- Li2HgPb (space group Fm-3m): r2SCAN with the coupling to phonons r2SCAN Sommerfeld coefficient 6.03 mJ/(mol K²)
- YBeCl (space group P-3m1): r2SCAN with the coupling to phonons r2SCAN Sommerfeld coefficient 6.13 mJ/(mol K²)